DFT results

electron-impact fragmentation of RhCl2Br gas into the cation RhClBr⁺ and the atomic anion Cl⁻ by B2GP-PLYP-D3(BJ)//ωB97X-D3(BJ) (remark: not checked against measurements; a ground state's spin is unsure; spin-contaminated) => thermochemical threshold energy at 0 K 8.63 eV
gas-phase DI channel e⁻ + SnH$_{2}$Br$_{2}$ → 2e⁻ + SnHBr$_{2}$⁺ + H by B2GP-PLYP-D3(BJ)//ωB97X-D3(BJ) (remark: not checked against measurements) => thermochemical threshold energy at 0 K 10.81 eV